Simulation summary

r2SCAN meta-GGA gives a Ga atom (bonded to 4 O; 3.84 Å from the defect) at an O vacancy holding one H (charge -1; as H on metal; the missing O was bonded to 3 In; nearest metals In at 2.0 Å, In at 2.2 Å, In at 2.3 Å, Ga at 3.2 Å and Zn at 3.6 Å) in InGaZnO$_{4}$ (amorphous, low density, 4.75 g/cm³) (remark: not checked against measurements; a learned potential made the glass; it may ionize in a larger cell; metals trap two of the electrons, and in HSE06 such forms are almost never as stable as charge +1; without the cell's charged background, about 0.2 eV higher per unit of positive charge; with the core hole its sign may differ) an initial-state gallium 1s core-electron binding energy minus its mean value in the film without defects of -0.11 eV and a Ga 1s binding energy shift without final-state effects, relative to the same atom in the absence of the defect of 0.12 eV.